Computed values

A Ga atom (bonded to 4 O; 3.91 Å from the defect) at an O vacancy holding one H (charge -1; as H on metal; the missing O was bonded to 2 Ga and 1 Zn; nearest metals Ga at 1.9 Å, Zn at 2.1 Å, Ga at 2.7 Å, Ga at 3.1 Å and Zn at 3.4 Å) in amorphous-phase InGaZnO₄ was studied in r²SCAN (remark: not checked against measurements; a learned potential made the glass; it may ionize in a larger cell; metals trap two of the electrons, and in HSE06 such forms are almost never as stable as charge +1; without the cell's charged background, about 0.2 eV higher per unit of positive charge; with the core hole its sign may differ), where its initial-state Ga 1s core-level binding energy shift relative to the Ga average in the defect-free film equals -0.04 eV and its initial-state contribution to the Ga 1s binding energy shift, referenced to the same atom with no defect present equals 0.06 eV.